First-principles data

Formula & Symmetry & System & Method & Remark & Result \\
\hline
BaSrGaNbO$_6$ & #216 & 1/1 superlattice & PBEsol & doubtful & direction-averaged hole mass m$_h$ (harmonic mean) 1.214 m_0 \\
BeMg$_2$SSe$_2$ & #44 & - & HSE06 & - & direction-averaged hole mass m$_h$ (harmonic mean) 0.552 m_0 \\
ordered Zn$_{0.5}$Cd$_{0.5}$CN$_2$ & #164 & 3/3 superlattice & PBEsol & doubtful & direction-averaged hole mass m$_h$ (harmonic mean) 0.693 m_0 \\
CuAgSc$_2$S$_4$ & #17 & 2/2 superlattice & PBEsol & doubtful & direction-averaged hole mass m$_h$ (harmonic mean) 4.983 m_0 \\
AlGaTe$_3$ & #44 & 1/1 superlattice & WC & - & direction-averaged hole mass m$_h$ (harmonic mean) 0.291 m_0 \\
Ba$_4$CuAuAs$_2$ & #123 & 1/1 superlattice & mTASK & - & direction-averaged hole mass m$_h$ (harmonic mean) 0.237 m_0 \\
ordered RbZnAs$_{0.5}$P$_{0.5}$ & #187 & 1/1 superlattice & rMS-RPBEl & - & direction-averaged hole mass m$_h$ (harmonic mean) 0.119 m_0 \\
Cd$_2$MgSe$_2$Te & #44 & - & EV93 & - & direction-averaged hole mass m$_h$ (harmonic mean) 0.382 m_0 \\
BaMgBiH & P4/nmm & - & r2SCAN & - & direction-averaged hole mass m$_h$ (harmonic mean) 0.300 m_0 \\
ordered Sc$_{0.5}$In$_{0.5}$N & #115 & 1/1 superlattice & r2SCAN & - & direction-averaged hole mass m$_h$ (harmonic mean) 1.121 m_0; Voigt–Reuss–Hill shear modulus 47.64 GPa; Young's modulus (Voigt–Reuss–Hill average) 128.6 GPa; polycrystalline Poisson's ratio ν (Hill average) 0.350; longitudinal sound velocity v$_l$ (polycrystalline) 6.319 km s⁻¹; S-wave velocity of the polycrystalline material 3.035 km s⁻¹ \\
CsBiTe$_2$ & #160 & - & rMS-RPBEl & doubtful & direction-averaged hole mass m$_h$ (harmonic mean) 1.715 m_0 \\
Sr2Y2CuAgSeSTe4 & Amm2 & 1 + 1 superlattice & r2SCAN & - & direction-averaged hole mass m$_h$ (harmonic mean) 0.382 m_0 \\